[ωB97M-V without VV10//ωB97X-D3(BJ)] gaseous Mo(EtCp)(NO), name: (ethylcyclopentadienyl)(nitrosyl)molybdenum (remark: not checked against measurements; a ground state's spin is unsure): mean static electronic polarizability volume α′ = 20.3 Å³
[PBEsol] Al on N's site in a stack of amorphous Al2O3 between TiN(001) electrodes, 1.8 Å from the electrode's outer plane at interface 1, at a site bonded to 1 Al + 5 Ti, 8.6×10¹³ per cm² (remark: one site in one model; the defect moves or rebonds away from this site): charge state of the Al atom by Bader charge partitioning = 1.38 e
[rev-vdW-DF2] the reaction CH2CHC(O)CHC* → CHCHC(O)CHC* + H* on Ru(0001) (remark: this method missed its lab check): intrinsic activation energy of the surface step, from the adsorbed reactant = 0.43 eV
[CCSD(T)//ωB97X-D3(BJ)] fragmentation of an isolated As(SH)3 molecule into As(SH)2⁻ and SH upon electron attachment (remark: not checked against measurements): thermochemical threshold at 0 K = 0.65 eV
[LDA on r2SCAN+rVV10 geometries] t-HfO2 (100) slab in vacuum (P42/nmc, 8 cation layers), indexing cell 3.6 × 3.6 × 5.2 Å, biaxial strain: +3%, adsorbates: none (remark: not checked against measurements): energy of the corresponding bulk at the same strain with respect to unstrained monoclinic (P21/c) bulk = 203.5 meV per cation
[rev-vdW-DF2] gaseous Rh2(C11H19N2)4 (C11H19N2 has SMILES CC(C)(C)c1cc(C(C)(C)C)[n-]n1), from the crystal with space group C2/c, 2 formula units per primitive cell: electric dipole moment = 0.00 D, lowest harmonic frequency ω_min = 24 cm^-1, average Rh–N bond length = 2.060 Å, mean bridged Rh-Rh distance = 2.314 Å
[r2SCAN with semicore states] amorphous InGaZnO4 with a low mass density of 5.53 g cm⁻³, O atom (bonded to 2 In, 1 Ga and 1 Zn at 1.86 to 2.32 Å), quenched, defect-free, sample ID 7 (remark: such values missed their lab check; a learned potential made the glass): ¹⁷O C_Q = 4.48 MHz
[HSE06 ΔSCF on r2SCAN geometries] amorphous Ga-Zn oxide (Ga:Zn = 5:1), Ga atom (neighbours O at 1.76, 1.84 and 1.86 Å; H at 1.62 Å; nearest metal Ga at 2.95 Å; 1.62 Å from the defect) at an O vacancy holding one H (charge +1; as H on metal; the missing O was bonded to 3 Ga; nearest metals Ga at 1.7 Å, Ga at 1.8 Å, Ga at 2.2 Å, Ga at 3.5 Å and Ga at 3.5 Å) (remark: not checked against measurements; a learned potential made the glass; without the cell's charged background, about 0.2 eV higher per unit of positive charge): EB(Ga 2p) − ⟨EB(Ga 2p, defect-free film)⟩ = 0.22 eV